Calculated properties

r²SCAN predicts that interstitial C next to interstitial H in C (space group Fd-3m) (net spin 0 μB at charge +1 and 1 μB at charge 0) (remark: such values missed their lab check) has a photoluminescence linewidth at 0 K for recombination of a conduction-band electron with the defect in charge state +1 of 0.24 eV and a free-to-bound emission linewidth at 0 K (hole capture in charge state 0) of 0.23 eV.
harmonic transition-state theory on optB88-vdW//rev-vdW-DF2 predicts that the reaction IrO(MeCp)* → Ir(MeCp)* + O* on Ir(100) (remark: the same calculation in rev-vdW-DF2 missed its lab check on barriers; an adsorbate's ring lies on the surface, and has nearly left its metal) has a log10(k$_f$/s⁻¹) at 200 °C of 6.5, a log10(k$_f$/s⁻¹) at 300 °C of 7.5 and a log10(k$_f$/s⁻¹) at 400 °C of 8.3.
HSE06 (relaxed in HSE06) gives a substitutional chlorine impurity (Cl_O) in amorphous In-Ga-Zn-O of composition In:Ga:Zn = 5:1:6 (remark: a learned potential made the glass; not checked against measurements; a lower hop is often missed; one hop doesn't show how mobile it is; the sites that gave a value needn't be typical) a σ(E$_m$,min) over sites, Cl single hop, q = +1 of 0.81 eV.
r²SCAN gives an In atom (with a share of the trapped electrons; neighbours O at 2.14, 2.26, 2.31 and 2.35 Å; nearest metal In at 3.37 Å; 4.13 Å from the defect) at interstitial H (charge -1; as a hydroxyl; nearest metals Zn at 2.3 Å, In at 2.6 Å, In at 2.6 Å, Zn at 2.9 Å and In at 3.0 Å) in a-In–Ga–Zn–O with cation ratio In:Ga:Zn = 4:1:1 (remark: a learned potential made the glass; it may ionize in a larger cell; metals trap two of the electrons, and in HSE06 such forms are almost never as stable as charge +1) a defect-induced increase in the s-electron population of the atom's sphere of 0.18.
LAK on r²SCAN geometries predicts that an O atom (bonded to 3 In; 3.43 Å from the defect) at an O vacancy (charge +2; the missing O was bonded to 3 In; nearest metals In at 2.2 Å, In at 2.3 Å, In at 2.4 Å, In at 3.1 Å and In at 3.2 Å) in In$_2$O$_3$ with an amorphous structure (remark: such values missed their lab check; a learned potential made the glass) has a C_Q (e²qQ/h) of ¹⁷O of 4.26 MHz.
r²SCAN+rVV10 gives the reaction Ge-S + H2 → Ge-H + H-S of one molecule with one Ge-S bond in amorphous-phase GeS$_2$ (initial state with the molecule next to one 2.25 Å bond chosen for a low-lying TS, where the attacked Ge has 4 S neighbors and the leaving S has 2 Ge, at 104° to that bond) (remark: a learned potential made the glass; other bonds change too; the molecule is no longer intact at the start) a Bader atomic charge Q of the attacked germanium centre of 1.36 e, a net Bader charge on the departing S of -0.70 e, a net Bader charge on the reacting molecule's attacking H of 0.00 e and a Bader charge of the transferred hydrogen of -0.01 e.
DD-RSH-CAM predicts that B incorporated on the Se sublattice in zinc monoselenide has a (3+/0) charge transition level above the VBM of 1.08 eV and a (3+/0) charge transition level below the CBM of 2.00 eV.
harmonic transition-state theory on optB88-vdW//rev-vdW-DF2 gives *H$_2$O → *OH + *H on Mo(110) predosed with chlorine to 8.9 atoms nm⁻² (simulation cell of 1.12 nm² in the surface plane) (remark: the same calculation in rev-vdW-DF2 missed its lab check on clean surfaces' barriers; the layer rearranges into a higher form than its reference, and a lower one may exist; the barrier may be too high, as the path starts above the reactants' lowest state) a log10 of the reverse reaction rate per site in s⁻¹ at unit coverages and 300 °C of -1.5.
HSE06 on r²SCAN geometries gives an O atom (bonded to 1 In and 2 Ga; 2.91 Å from the defect) (the lower in coupling of 2 such) at an O vacancy (charge +2; the missing O was bonded to 1 In and 2 Ga; nearest metals In at 1.9 Å, Ga at 2.0 Å, Ga at 2.6 Å, Ga at 2.7 Å and In at 3.3 Å) in amorphous indium-gallium oxide (1:5 In:Ga) (remark: such values missed their lab check; a learned potential made the glass; includes a lasting rearrangement of the glass; the sign means little, as η is near 1) a C_Q (e²qQ/h) of ¹⁷O of 4.03 MHz.
RPBE gives interstitial F at the coincidence interface of tetragonal MoSi2(110) with N-terminated wurtzite AlN(000-1) (one solute atom per 0.71 nm², matched at 4:9 surface cells, rotated by 0.1°, AlN strained by -2.8% and -3.1%) (remark: not checked against measurements; an idealized interface, with no sites tried inside the AlN) a segregation energy for the energetically preferred site, interstitial solute in bulk MoSi$_2$ as reference (negative = stable segregation) of -5.41 eV.
r²SCAN gives As_Al at the Al core of the perfect 60° dislocation in cubic aluminium arsenide (space group F$\bar{4}$3m) (Burgers vector 1/2⟨110⟩, line along ⟨110⟩, glide plane (111), core structure: glide set, with a 5/7 ring and a single period, one defect per 16.1 Å of line) (remark: this method missed its lab check in Si) an E$_b$ to the dislocation (E$_b$ > 0 attractive), E$_F$ − E$_{VBM}$ = 0.4 eV of 2.53 eV and an E$_b$ to the dislocation (E$_b$ > 0 attractive), E$_F$ − E$_{VBM}$ = 1.21 eV of 3.21 eV.
PBEsol on rescaled r²SCAN geometries gives the Pt-C complex (substitutional Pt and off-center substitutional C on two Ni sites) in orthorhombic nickel monosilicide (space group Pnma) (isostructural with MnP, 96 atomic sites per supercell) (remark: not checked against measurements; may include binding to the vacancy beside C; the interaction reaches far, so further shells and periodic images may matter) a binding energy of the lowest-energy configuration found (positive = attractive) of 0.254 eV.
r²SCAN+rVV10 on rev-vdW-DF2 geometries predicts that an ordered monolayer of the carboxylic acid C12H22O2 (R-COOH → RCOO* + H*, R = undec-10-enyl, H* on a surface anion) on bare monoclinic ZrO2(-111) (2.25 molecules per nm², 1 per cell) (remark: this kind of calculation missed its lab check; such changes were mostly too negative) has a work function shift relative to the uncoated surface, from the vacuum potential step in the absence of band bending of -1.13 eV.
optB88-vdW//rev-vdW-DF2 gives the reaction ZrBr4* + Si* → ZrBr3* + SiBr* on Si-terminated ZrSi2(021) (axes c < a < b) (remark: the same calculation in rev-vdW-DF2 missed its lab check; the saddle has no imaginary mode on a rigid slab) a ΔE‡ from the separately adsorbed reactants of 0.31 eV.
HSE06 ΔSCF on r²SCAN+rVV10 geometries gives a C atom (bonded to H, 2 C and Co; one of 5 alike) of intact adsorbed CoCp(CO)2 on beta-Si$_3$N$_4$ (0001) (clean surface) (surface coverage 0.67 nm⁻²) (remark: not checked against measurements; the surface is metastable, as it has a lower form) a core-level C 1s binding-energy shift (relative to C bonded to H, 2 C and Co in gaseous CoCp(CO)2) of -0.45 eV.
r²SCAN on HSE06 geometries gives a complex of N incorporated on the O sublattice and a H interstitial in ferroelectric orthorhombic hafnium(IV) oxide (charge -1, spin 1/2, on the O site with 3 Hf at a mean 2.10 Å, about C1 symmetry, nucleus: O with 1 H at 2.00 Å and 4 Hf at 2.12 to 2.24 Å, 2.21 Å from the atom with the most spin) (remark: this charge is never the stable one; the electron may be partly the host's own) a site spin magnetisation (Voronoi-cell integration) of 0.082 electrons.
r²SCAN ΔSCF on r²SCAN+rVV10 geometries predicts that a Cl atom (bonded to Ti of the surface; one of 2 alike) of reacted MoOCl4 (split into Cl2Mo (on Si and Ti), O (on Si and Ti) and 2 × Cl (on Ti)) on bare, unpassivated (001) surface of the C54 polymorph of TiSi$_2$ (surface coverage 0.64 nm⁻²) (remark: not checked against measurements; the thin slab distorts; the surface is metastable, as it has a lower form; other products may be lower) has a BE(Cl 2p3/2) + Φ(adsorbate-free surface) − BE(Cl 2p3/2, Cl bonded to Mo in MoOCl$_4$ gas) of -4.11 eV, a Cl 2p3/2 BE shift, initial-state part (adsorbate-free surface WF added, reference: Cl bonded to Mo in gas-phase MoOCl$_4$) of -2.07 eV and an electronic relaxation part of the work-function-corrected chlorine 2p3/2 XPS shift vs. Cl attached to Mo in MoOCl$_4$ vapour (Φ of the adsorbate-free surface added) of -2.04 eV.
PW6B95-D3(BJ)//ωB97X-D3(BJ) gives the reactant complex of the gas-phase ligand exchange ScCp2Cl + AlCl3 → ScCpCl2 + AlCpCl2 (spin-zero state) (remark: not checked against measurements) an enthalpy at 298 K with respect to the infinitely separated reactants of -182.6 kJ/mol.
optB88-vdW//rev-vdW-DF2 gives the reaction Cu(CH3CH(CH2)CH3)* → Cu(CH3C(CH2)CH3)* + H* on Al/Cu-terminated θ-CuAl2(101) (remark: the same calculation in rev-vdW-DF2 missed its lab check; a bond is so stretched that an adsorbate may be little more than its pieces) an E$_a$ from the adsorbed reactant of 0.86 eV.
rev-vdW-DF2 gives the reaction CH3C(CH2)CH2* → tmm* + H* on Al-terminated Ni2Al3(10-11) (tmm: trimethylenemethane) (remark: this method missed its lab check) an E$_a$ from the adsorbed reactant of 0.91 eV.
HSE06 on r²SCAN geometries predicts that an O atom (bonded to 3 In at 2.00 to 2.12 Å) in amorphous In-Zn oxide (In:Zn = 5:1) (defect-free, quenched sample 6) (remark: such values missed their lab check; a learned potential made the glass) has a C_Q (e²qQ/h) of ¹⁷O of 3.94 MHz.
r²SCAN predicts that F diffusing interstitially in hexagonal Ta$_2$AlC (space group P6$_3$/mmc) (highest TS for 3D diffusion, F coordination: 3 Ta + 3 C, off-lattice host C) has a partial charge on fluorine from Bader analysis of -0.83 e and a V$_{Bader}$(F) of 7.8 Å³.
PBE0-D3(BJ) on r²SCAN+rVV10 geometries predicts that the reaction P-O + CH3OH → P-OCH3 + H-O of one molecule with one P-O bond in B/P co-doped amorphous silica (3 B and 2 P per 14 Si, Si$_{28}$B$_6$P$_4$O$_{75}$ supercell) (for one 1.56 Å P–O bond chosen for a low-energy transition state, attacked P bonded to 4 O, leaving O bonded to 1 P and 1 Si with a bond angle of 147°) (remark: the glass is a bond-switching model; the highest of 2 saddles; the H passes by way of another atom; a higher saddle may lie on the way) has a calculated supercell bandgap at the Γ point in the transition state of 6.89 eV.
r²SCAN+rVV10 gives the band of the Ta-O stretch of OH bonded to Ta (the lower in wavenumber of 2 such; one mode per cell) at the reacting site before the step Ta-O-H* + HfCl4 → Ta-O-HfCl3* + HCl (earlier: TaCl5 binds at O-H and loses Cl as HCl, then H2O replaces the grafted group's Cl with OH, releasing HCl (four times)) on α-cristobalite SiO2(101) with 4.9 single silanols per nm² (1.6 nm² cell) a d$_{avg}$ of the bonds involved in the stretching mode of 1.985 Å and an interatomic force constant along the bond axis, from the Cartesian Hessian of 13.9 eV/Å².